Simulation summary

At the CCSD(T)//ωB97X-D3(BJ) level, gaseous dmae (name: 2-dimethylaminoethoxyl radical) (remark: not checked against measurements) shows an ionization energy without geometry relaxation of 8.33 eV, an adiabatic ionization potential with rearrangement of the cation of 4.75 eV, an EA_vert of 1.60 eV and a VDE (anion) of 2.07 eV. According to r2SCAN-D4//ωB97X-D3(BJ), gaseous Si(OH)2(OMe)2 (name: dihydroxydimethoxysilane) (remark: not checked against measurements) has an ionization energy without geometry relaxation of 9.84 eV and an adiabatic ionization energy of 9.26 eV. At the ωB97M-V//ωB97X-D3(BJ) level, gaseous SiCl2(NiPr2) (name: dichloro(diisopropylamido)silicon) (remark: not checked against measurements) shows an ionization energy without geometry relaxation of 7.45 eV, an adiabatic ionization energy of 6.29 eV, an EA_vert of 1.18 eV, an electron affinity E(optimized neutral) − E(optimized anion) of 2.43 eV and a VDE (anion) of 3.24 eV. At the B2GP-PLYP-D3(BJ)//ωB97X-D3(BJ) level, gaseous InCl(OMe) (name: chloro(methoxo)indium) (remark: not checked against measurements) shows an ionization energy without geometry relaxation of 8.62 eV, an adiabatic ionization energy of 7.76 eV, an EA_vert of 2.36 eV, an electron affinity E(optimized neutral) − E(optimized anion) of 2.99 eV and a VDE (anion) of 3.41 eV.